When a nanosheet of CuCl2 (+1.5% in-plane uniaxial strain perpendicular to the shortest lattice vector) is calculated with GGA-PBE, the largest spin moment on one atom is 0.058 μB, the energy relative to the unstrained cell is -0.332 meV/atom and the uniaxial stress, positive in tension is 0.046 N/m.

We ran r2SCAN meta-GGA on WTi2VS8 in Cmm2 ((001) plane strained biaxially by +1.2%) and found that its lattice constant a is 8.293 Å, its lattice constant b is 8.373 Å, its lattice constant c is 6.595 Å, its density is 4.257 g/cm³, its mean distance to the nearest neighbour is 2.337 Å and its shortest distance from Ti to its first shell of neighbours is 2.352 Å.

When KBiSn2O6 in Amm2 (-2% uniaxial strain parallel to [010]) is calculated with DFT-LDA, the mean electron effective mass is 0.29 electron masses.

When HfSSe in Pm is calculated with PBE+D3(BJ), the hole mass (harmonic mean over directions) is 0.263 m_e.

We ran GGA-PBEsol on ordered Sc0.8In0.2N in I4/mmm (+3% uniaxial strain parallel to [110]) and found that its energy relative to the unstrained cell is 9.307 meV/atom and its uniaxial stress, positive in tension is 8.388 GPa.

When tetragonal BaNi2As2 ((001) plane strained biaxially by +2.25%) is calculated with GGA-PBE (remark: doubtful: it includes the strain energy of another functional's geometry), the energy relative to the unstrained cell is -3.005 meV/atom.

We ran MACE-MPA-0 (machine-learned potential) on Co11Pd3 in P3m1 ((0001) plane strained biaxially by -2.4%) and found that its energy relative to the unstrained cell is 19.86 meV/atom and its mean in-plane stress, positive in tension is -11.66 GPa.

When ZnSiO3 in C2/m is calculated with MACE-MPA-0 (machine-learned potential) (remark: without LO-TO splitting), the highest zone-center phonon frequency is 868 cm⁻¹.

When NbV in Cmmm is calculated with LAK, the volume is 17 Å³ per atom.

We ran GGA-PBEsol on SrAl2TaO6 in P4/mmm (at a pressure of 2 GPa) and found that its lattice constant a is 3.670 Å, its lattice constant c is 7.238 Å, its density is 7.128 g/cm³, its mean distance to the nearest neighbour is 1.956 Å and its mean distance from the Ta site to its 12 nearest neighbours is 2.465 Å.

When Cd2ZnCl6 in P-3m1 (+3% uniaxial strain parallel to [11-20]) is calculated with PBE0@PBE, the calculated band gap is 5.7 eV.

When LaBiAl2O6 in R32 is calculated with r2SCAN meta-GGA, the formation energy is -3.0 eV per atom.